We ran DFT-PBE on Cd$_{5}$Zn$_{2}$SSe$_{6}$ [R3m] (under biaxial strain of +1.5% in the (10$\bar{1}$0) plane) and found that its electron effective mass is 0.08 m_0.

We ran DFT (LDA) on WMoS$_{2}$Se$_{2}$ [Pm] ((001) biaxial strain, ε$_{∥}$ = +3%, ε$_{⊥}$ = 0) (remark: doubtful) and found that its electron effective mass is 0.52 m_0.

We ran DFT-PBE on orthorhombic Mn2SeSO8 [Amm2] ((001)-plane biaxial strain: +2%, cell clamped out of plane) (remark: doubtful) and found that its electron effective mass is 1.40 m_0.

We ran DFT-PBEsol on the yttrium aluminum nitride YAl$_{2}$N$_{3}$ [Cmc2$_{1}$] (-1% [010] uniaxial strain) and found that its electron effective mass is 0.60 m_0.

We ran DFT (LDA) on Mg3Zn5Se2Te6 [R3m] and found that its electron effective mass is 0.16 m_0.

When Na3NbO8 [I-42m] is calculated with r2SCAN+D3(BJ), the electron effective mass is 2.47 m_0.

We ran DFT (r2SCAN) on the magnesium cadmium zinc oxide MgCdZn$_{2}$O$_{4}$ [P3m1] and found that its electron effective mass is 0.20 m_0.

We ran DFT-PBEsol on the zinc hafnium tin oxide Zn$_{2}$HfSnO$_{6}$ [R3] and found that its electron effective mass is 0.29 m_0.